Calculated properties

Calculations on a surface O atom (bonded to 2 Ta, and to Al of the adsorbate; 1.7 Å below the adsorbate-free surface's top heavy atom) beside the adsorbed product of the step O-AlMe(OiPr)* + H2O → O-Al(OH)(OiPr)* + CH4 (earlier: AlMe2(OiPr) monomer binds at O-H and loses Me as CH4) on Ta2O5 (amorphous, 4.7 surface OH per nm²) (surface concentration Γ = 0.79 nm⁻²) with r²SCAN+rVV10 (remark: one small patch, and a learned potential made the glass; the surface is metastable, as it has a lower form; the product may have lower forms) yield a d_min(O–Ta) of 2.01 Å, a longest O–Ta bond length of 2.11 Å and an oxygen–aluminum bond distance to the adsorbate of 1.82 Å.